Ag<sub>2</sub>ZrCl<sub>6</sub> [R-3] (-2% biaxial strain in the (0001) plane) was studied in LDA, where its E(ε) − E(0) equals 2.563 meV per atom and its average in-plane stress (tensile positive) equals -0.937 GPa. hexagonal Ni<sub>3</sub>Sn (+0.8% biaxial strain in the (10-10) plane) was studied in SevenNet-l3i5 (machine-learned potential), where its E(ε) − E(0) equals 1.082 meV per atom and its average in-plane stress (tensile positive) equals 1.658 GPa. Within LDA, Hg3Zn2Te5 [I-4m2] (+2.4% uniaxial strain along [001], other dimensions held) is found to have an E(ε) − E(0) of 3.462 meV per atom and an applied uniaxial stress (σ > 0 for tension) of 1.473 GPa. RbCrF<sub>6</sub> [R-3] (-3.6% biaxial strain in the (0001) plane, other dimensions held) was studied in MACE-MPA-0 (machine-learned potential) (remark: doubtful), where its E(ε) − E(0) equals 7.891 meV per atom and its average in-plane stress (tensile positive) equals -1.771 GPa.